[RPBE//rev-vdW-DF2] surface reaction BF_ads + H_ads → HF_ads + B_ads on Ir(211): reaction barrier referenced to the separately adsorbed reactants = 1.92 eV